## InSbSeTe<sub>2</sub> (No. 160), 2D slab, layer number N = 1
PBE+D3(BJ) results
calculated E<sub>g</sub>^dir: 0.640 eV

## Sn<sub>2</sub>PbSeTe<sub>2</sub> (No. 156), (11-20) surface, d<sub>slab</sub> = 4.4 Å
HSE06@PBE results
calculated E<sub>g</sub>^dir: 1.445 eV